First-principles data

According to HSE06 on r²SCAN geometries, a Ga atom (neighbours O at 1.84, 1.84, 1.84 and 1.88 Å; nearest metal In at 2.94 Å; 4.23 Å from the defect) at an O vacancy holding one H (charge 0; as H on metal; the missing O was bonded to 2 In and 1 Ga; nearest metals Ga at 1.8 Å, In at 2.2 Å, In at 2.4 Å, Ga at 3.3 Å and Zn at 3.3 Å) in low-density amorphous InGaZnO4 (4.75 g/cm³) (remark: a learned potential made the glass; it may ionize in a larger cell; this form is never the stable one in HSE06) has a s-orbital spin population in the atom's PAW sphere of 0.012 electrons, a p contribution to the atom's net spin in its projector augmented-wave (PAW) sphere of 0.010 electrons and a d contribution to the atomic spin moment inside the PAW sphere of 0.001 electrons. According to HSE06 on r²SCAN geometries, an In atom (neighbours O at 2.06, 2.10, 2.12, 2.21 and 2.27 Å; nearest metal Zn at 3.09 Å; 4.78 Å from the defect) at an O vacancy (charge +1; the missing O was bonded to 1 In and 3 Zn; nearest metals In at 1.9 Å, Zn at 2.2 Å, Zn at 2.5 Å, Zn at 2.5 Å and In at 3.3 Å) in amorphous In-Zn-O with In:Zn = 1:3 (remark: a learned potential made the glass; it may ionize in a larger cell; this form is never the stable one in HSE06) has a s-orbital spin population in the atom's PAW sphere of 0.008 electrons, a p contribution to the atom's net spin in its projector augmented-wave (PAW) sphere of 0.002 electrons and a d contribution to the atomic spin moment inside the PAW sphere of 0.000 electrons. According to r²SCAN, a Ga atom (neighbours O at 1.84, 1.85 and 1.85 Å; nearest metal Zn at 3.13 Å; 1.65 Å from the defect) with the most spin in its sphere at an O vacancy (charge +1; the missing O was bonded to 2 Ga and 1 Zn; nearest metals Ga at 1.6 Å, Ga at 1.9 Å, Zn at 2.2 Å, Zn at 3.0 Å and Zn at 3.4 Å) in amorphous Ga-Zn-O with Ga:Zn = 1:5 (remark: a learned potential made the glass; the structure isn't a minimum in HSE06; this form is never the stable one in HSE06) has a s-orbital spin population in the atom's PAW sphere of 0.056 electrons, a p contribution to the atom's net spin in its projector augmented-wave (PAW) sphere of 0.086 electrons and a d contribution to the atomic spin moment inside the PAW sphere of 0.011 electrons. At the HSE06 on r²SCAN geometries level, a Ga atom (neighbours O at 1.87, 1.89, 1.91, 1.95 and 1.96 Å; nearest metal Ga at 2.89 Å; 2.53 Å from the defect) at interstitial H (charge 0; as unbonded H; nearest metals Ga at 2.4 Å, Ga at 2.4 Å, Ga at 2.5 Å, Ga at 2.7 Å and Ga at 3.0 Å) in amorphous-phase Ga2O3 (remark: a learned potential made the glass; this form is never the stable one in HSE06) shows a s-orbital spin population in the atom's PAW sphere of -0.002 electrons, a p contribution to the atom's net spin in its projector augmented-wave (PAW) sphere of -0.003 electrons and a d contribution to the atomic spin moment inside the PAW sphere of 0.001 electrons. According to HSE06 on r²SCAN geometries, a Ga atom (neighbours O at 1.86, 1.86, 1.87 and 1.95 Å; nearest metal Ga at 3.05 Å; 4.72 Å from the defect) at an O vacancy (charge +1; the missing O was bonded to 2 Ga and 1 Zn; nearest metals Ga at 1.8 Å, Ga at 2.1 Å, Zn at 2.4 Å, Ga at 2.8 Å and Ga at 3.2 Å) in amorphous Ga-Zn-O with Ga:Zn = 5:1 (remark: a learned potential made the glass; this form is never the stable one in HSE06) has a s-orbital spin population in the atom's PAW sphere of 0.010 electrons, a p contribution to the atom's net spin in its projector augmented-wave (PAW) sphere of 0.006 electrons and a d contribution to the atomic spin moment inside the PAW sphere of 0.001 electrons. According to r²SCAN, an O atom (neighbours Ga at 1.81 Å (which has 3 O), Zn at 1.97 Å (4 O), In at 2.10 Å (6 O); 3.04 Å from the defect) at an O vacancy (charge +1; the missing O was bonded to 1 In, 1 Ga and 1 Zn; nearest metals Ga at 1.8 Å, Zn at 1.9 Å, In at 2.4 Å, Zn at 3.3 Å and Zn at 3.4 Å) in amorphous oxide with a metal composition of In:Ga:Zn = 2:1:2 (remark: a learned potential made the glass; this form is never the stable one in HSE06) has a s-orbital spin population in the atom's PAW sphere of 0.004 electrons and a p contribution to the atom's net spin in its projector augmented-wave (PAW) sphere of 0.049 electrons. According to LAK on r²SCAN geometries, an H atom (neighbours Zn at 1.74 Å (which has 4 O), Zn at 1.83 Å (4 O), Zn at 1.87 Å (4 O); nearest O at 2.28 and 2.35 Å) at interstitial H (charge 0; as H on metal; nearest metals Zn at 1.7 Å, Zn at 1.8 Å, Zn at 1.9 Å, Zn at 2.8 Å and Zn at 3.5 Å) in amorphous Ga-Zn-O with Ga:Zn = 1:2 (remark: a learned potential made the glass; the structure isn't a minimum in HSE06; this form is never the stable one in HSE06) has a s-orbital spin population in the atom's PAW sphere of 0.147 electrons. According to r²SCAN, an In atom (neighbours O at 2.10, 2.13, 2.15, 2.24 and 2.32 Å; nearest metal Ga at 3.04 Å; 2.23 Å from the defect) with the most spin in its sphere at an O vacancy (charge +1; the missing O was bonded to 2 In and 2 Zn; nearest metals Zn at 2.2 Å, In at 2.2 Å, In at 2.3 Å, Zn at 2.5 Å and Zn at 3.5 Å) in amorphous oxide with a metal composition of In:Ga:Zn = 2:1:1 (remark: a learned potential made the glass; it may ionize in a larger cell; this form is never the stable one in HSE06) has a s-orbital spin population in the atom's PAW sphere of 0.042 electrons, a p contribution to the atom's net spin in its projector augmented-wave (PAW) sphere of 0.022 electrons and a d contribution to the atomic spin moment inside the PAW sphere of 0.005 electrons. According to LAK on r²SCAN geometries, an In atom (neighbours O at 2.08, 2.12, 2.14, 2.16 and 2.20 Å; nearest metal Zn at 3.10 Å; 2.26 Å from the defect) at an O vacancy (charge +1; the missing O was bonded to 1 In, 1 Ga and 1 Zn; nearest metals Ga at 1.6 Å, Zn at 1.7 Å, In at 2.3 Å, Zn at 3.4 Å and In at 3.5 Å) in amorphous oxide with a metal composition of In:Ga:Zn = 5:1:3 (remark: a learned potential made the glass; it may ionize in a larger cell; this form is never the stable one in HSE06) has a s-orbital spin population in the atom's PAW sphere of -0.002 electrons, a p contribution to the atom's net spin in its projector augmented-wave (PAW) sphere of -0.002 electrons and a d contribution to the atomic spin moment inside the PAW sphere of 0.003 electrons. At the LAK on r²SCAN geometries level, an O atom (neighbours Ga at 1.83 Å (which has 3 O), In at 2.11 Å (6 O), In at 2.14 Å (4 O); 2.7 Å from the defect) at an O vacancy holding one H (charge 0; as H on metal; the missing O was bonded to 1 In, 1 Ga and 2 Zn; nearest metals In at 1.7 Å, In at 2.2 Å, In at 2.3 Å, Zn at 2.9 Å and Ga at 3.4 Å) in amorphous In-Ga-Zn oxide (In:Ga:Zn = 4:2:3) (remark: a learned potential made the glass; this form is never the stable one in HSE06) shows a s-orbital spin population in the atom's PAW sphere of 0.004 electrons and a p contribution to the atom's net spin in its projector augmented-wave (PAW) sphere of 0.039 electrons. According to LAK on r²SCAN geometries, an In atom (neighbours O at 2.10, 2.11, 2.12, 2.15 and 2.22 Å; nearest metal In at 3.16 Å; 2.55 Å from the defect) at an O vacancy (charge +1; the missing O was bonded to 4 In; nearest metals In at 2.0 Å, In at 2.3 Å, In at 2.6 Å, In at 3.4 Å and In at 3.9 Å) in amorphous In-Ga-O with In:Ga = 3:1 (remark: a learned potential made the glass; it may ionize in a larger cell; this form is never the stable one in HSE06) has a s-orbital spin population in the atom's PAW sphere of 0.006 electrons, a p contribution to the atom's net spin in its projector augmented-wave (PAW) sphere of 0.005 electrons and a d contribution to the atomic spin moment inside the PAW sphere of 0.005 electrons. At the HSE06 on r²SCAN geometries level, an O atom (neighbours Zn at 1.89 Å (which has 4 O), Zn at 2.03 Å (4 O), Zn at 2.10 Å (5 O), Zn at 2.10 Å (4 O); 2.77 Å from the defect) at interstitial H (charge 0; as H on metal; nearest metals Zn at 1.7 Å, Zn at 1.7 Å, Zn at 2.5 Å, Zn at 2.9 Å and Zn at 3.0 Å) in amorphous In-Zn-O with In:Zn = 1:5 (remark: a learned potential made the glass; the structure isn't a minimum in HSE06; this form is never the stable one in HSE06) shows a s-orbital spin population in the atom's PAW sphere of 0.004 electrons and a p contribution to the atom's net spin in its projector augmented-wave (PAW) sphere of 0.152 electrons.